intermetallic Ti4Ru2NiAl9 (P4mm, #99), neutral Ru monovacancy (site 1 of 2), supercell size: 32 atoms, reference: pure elements by optB88-vdW (remark: doubtful: it includes the strain energy of another functional's geometry) -> formation energy 1.51 eV
CdHg3ZnSe5 (Imm2), neutral Zn-on-Hg antisite (site 1 of 3), 30-atom cell, from the pure elements by DFT (LDA) (remark: doubtful: it includes the strain energy of another functional's geometry) -> formation energy -0.65 eV
AcLiSbH (P3m1, #156), neutral H monovacancy, supercell size: 32 atoms, reference: pure elements by MACE-MPA-0 (machine-learned potential) -> formation energy 0.83 eV
LaAg3Zn2 (P6/mmm), neutral Ag vacancy, 36-atom cell, from the pure elements by DFT (r2SCAN) -> formation energy 1.02 eV
scandium oxide (Sc4O) (Pm-3m, #221), neutral Sc monovacancy (12-fold site), supercell of 35 atoms, under oxygen-rich conditions by MACE-MPA-0 (machine-learned potential) -> formation energy -0.28 eV
La2Cu4Ga3Sn (P-4m2), neutral Cu-on-Ga antisite (4-fold site), 30-atom cell, from the pure elements by DFT (PBEsol) (remark: doubtful) -> formation energy 0.80 eV
intermetallic TaNbNi (Fmmm, #69), neutral Ta monovacancy, supercell size: 36 atoms, reference: pure elements by DFT (r2SCAN) -> formation energy 3.48 eV
Ba3Tm2O5Cl2 (I4/mmm), neutral Ba vacancy (12-fold site), 24-atom cell, from the pure elements by DFT (r2SCAN) (remark: doubtful: it includes the strain energy of another functional's geometry) -> formation energy 7.46 eV
Ga2Sc4CN (P-3m1, #164), neutral Ga on the Sc site (next to 3 N), supercell size: 32 atoms, reference: pure elements by DFT (r2SCAN) -> formation energy 2.50 eV
magnesium zinc aluminum germanide (Mg3ZnAl3Ge2) (P31m, #157), neutral Zn on the Al site, supercell size: 27 atoms, reference: pure elements by r2SCAN+SOC (remark: doubtful: it includes the strain energy of another functional's geometry) -> formation energy -0.12 eV
NbHf2S3Te3 (P3m1, #156), neutral Te monovacancy (site 3 of 3), supercell size: 36 atoms, reference: pure elements by rVV10 -> formation energy 2.51 eV
AlInAsSb (Cm, #8), neutral Sb monovacancy (site 1 of 4), supercell size: 32 atoms, reference: pure elements by DFT (r2SCAN) -> formation energy 3.08 eV